DFT results

GGA-PBE run on tetragonal ordered ZnSe0.5Te0.5 (space group P-4m2), under uniaxial strain of -1% in the [110] direction finished: frequency of the lowest Γ-point optical mode (negative values denote imaginary frequencies) = 53.38 1/cm
GGA-PBEsol run on PtNi2Al3 (space group Fmm2), +2.4% uniaxial strain along [100] finished: volume = 13.5 Å^3/atom
GLLB-SC run on trigonal Ge2SbScTe5 (space group P3m1) finished: electron effective mass m* = 0.58 m_e
r²SCAN run on rhombohedral yttrium orthoaluminate (space group R32), under uniaxial strain of +2.4% in the [1-100] direction (remark: without LO-TO splitting) finished: highest Γ-point phonon frequency = 710 1/cm